Crystal; Space group; System; Functional; Remark; Result
α-Al₂O₃; R-3c; substitutional W on the Al site, total magnetic moment 2 μB for q = -1 and 1 μB for q = -2; DD-r²SCAN; "one charge is never the lowest (negative U); a lower state was found; such values missed their lab check"; "vertical photoionization energy (electron release from charge -2) 3.50 eV; vertical emission energy if radiative (hole capture at charge -2) 6.65 eV"
InGaZnO₄; P2/m; W-Zn pair (W_In–Zn_Ga), ordered cation arrangement, at the In site with 6 O nearest neighbours, mean distance 2.19 Å, net magnetization 0 μB in charge state +2 and 1 μB in charge state +1; HSE06 hybrid DFT; such energies were too low in their lab check; "vertical photoionization energy (electron release from charge +1) 1.73 eV; vertical emission energy if radiative (hole capture at charge +1) 1.29 eV"
polar orthorhombic HfO₂; Pca2₁; substitutional C on the O site, 4-coordinate O site, mean O–Hf bond length 2.18 Å, spin-only moments 0 μB (charge +4) and 1 μB (charge +3), charge +3 in a higher-lying local minimum; HSE06 hybrid DFT; "it has rearranged away from the named sites; such energies were too low in their lab check"; "vertical photoionization energy (electron release from charge +3) 3.10 eV; vertical emission energy if radiative (hole capture at charge +3) 2.98 eV"
β-Ga2O3; C2/m; Pd on Ga's site, on the Ga site with 6 O neighbours at a mean 2.00 Å, net spin 1 μB at charge 0 and 2 μB at charge -1; r2SCAN meta-GGA; such energies were too low in their lab check; vertical photoionization energy (electron release from charge -1) 1.66 eV
cubic Y2O3; Ia-3; Ni on Y's site, on the Y site with 6 O neighbours at a mean 2.28 Å, net spin 0 μB at charge +1 and 1 μB at charge 0; HSE06 hybrid DFT; "a lower electronic state was found; the host also self-traps holes; such energies were too low in their lab check"; vertical photoionization energy (hole release from charge +1) 2.44 eV
CdTe; -; H interstitial, total magnetic moment 1 μB for q = 0 and 0 μB for q = -1; DD-r²SCAN; "one charge is never the lowest (negative U); such values missed their lab check"; "vertical photoionization energy (electron release from charge -1) 1.58 eV; vertical emission energy if radiative (hole capture at charge -1) 0.21 eV"
4H-SiC; -; C-P pair (C_Si–P_Si), kk configuration on Si sites, total magnetic moment 0 μ_B for q = +1 and 1 μ_B for q = 0; r2SCAN meta-GGA; "one charge is never the lowest (negative U); such energies were too low in their lab check"; "vertical photoionization energy (electron release from charge 0) 1.21 eV; vertical emission energy if radiative (hole capture at charge 0) 1.40 eV"
monoclinic ZrO₂; -; substitutional Cu on the Zr site, total magnetic moment 1 μB for q = -2 and 0 μB for q = -3; r2SCAN meta-GGA; such energies were too low in their lab check; vertical photoionization energy (electron release from charge -3) 1.85 eV
AlN; -; substitutional O on the N site, total magnetic moment 0 μB for q = +1 and 1 μB for q = 0; HSE06 hybrid DFT; "one charge is never the lowest (negative U); such energies were too low in their lab check"; "vertical photoionization energy (electron release from charge 0) 1.85 eV; vertical emission energy if radiative (hole capture at charge 0) 3.74 eV"
α-quartz SiO2; P3221; B on Si's site next to interstitial Cu, net spin 1 μB at charge -1 and 0 μB at charge -2, in a metastable form at charge -2; HSE06 hybrid DFT; "one charge is never the lowest (negative U); such energies were too low in their lab check"; "vertical photoionization energy (electron release from charge -2) 2.75 eV; vertical emission energy if radiative (hole capture at charge -2) 5.07 eV"
hexagonal La₂O₃; -; substitutional Co on the La site, total magnetic moment 3 μB for q = -1 and 2 μB for q = -2, metastable configuration at q = -1; DD-r²SCAN; "it has rearranged away from the named sites; such values missed their lab check"; vertical photoionization energy (electron release from charge -2) 3.10 eV
wurtzite ZnO; P63mc; Sb on Zn's site, net spin 0 μB at charge +3 and 1 μB at charge +2, in a metastable form at charge +2; HISS; "one charge is never the lowest (negative U); such values missed their lab check"; "vertical photoionization energy (electron release from charge +2) 2.20 eV; vertical emission energy if radiative (hole capture at charge +2) 1.27 eV"
rutile TiO₂; P4₂/mnm; substitutional Tc on the Ti site, total magnetic moment 2 μB for q = -1 and 3 μB for q = -2; HSE06 hybrid DFT; "depends on the cell's size; such energies were too low in their lab check"; vertical photoionization energy (electron release from charge -2) 1.26 eV
beta-Si3N4; P63/m; B on Si's site next to Si on N's site, on the N site with 3 Si neighbours at a mean 1.73 Å, net spin 1 μB at charge -1 and 0 μB at charge -2, in a metastable form at charge -2; r2SCAN meta-GGA; "one charge is never the lowest (negative U); the same atoms are lower as another defect; such energies were too low in their lab check"; "vertical photoionization energy (electron release from charge -2) 1.30 eV; vertical emission energy if radiative (hole capture at charge -2) 3.69 eV"
ordered Hf₀.₅Zr₀.₅O₂; Pc; interstitial O, total magnetic moment 0 μB for q = +2 and 1 μB for q = +1, metastable configuration at q = +2; HSE06 hybrid DFT; "one charge is never the lowest (negative U); the host also self-traps holes; such energies were too low in their lab check"; vertical photoionization energy (hole release from charge +2) 4.67 eV
CaF2; Fm-3m; interstitial H, net spin 0 μB at charge +1 and 1 μB at charge 0; HSE06 hybrid DFT; "one charge is never the lowest (negative U); such energies were too low in their lab check"; "vertical photoionization energy (electron release from charge 0) 9.12 eV; vertical emission energy if radiative (hole capture at charge 0) 0.33 eV"
ZnTe; F-43m; Sb on Zn's site, net spin 1 μB at charge 0 and 0 μB at charge -1; r2SCAN meta-GGA; such energies were too low in their lab check; "vertical photoionization energy (electron release from charge -1) 1.11 eV; vertical emission energy if radiative (hole capture at charge -1) 0.69 eV"
rutile SnO₂; P4₂/mnm; substitutional Mo on the Sn site, total magnetic moment 1 μB for q = +1 and 2 μB for q = 0; r2SCAN meta-GGA; "one charge would lose its carrier to a band; such energies were too low in their lab check"; "vertical photoionization energy (electron release from charge 0) 0.51 eV; vertical emission energy if radiative (hole capture at charge 0) 1.27 eV"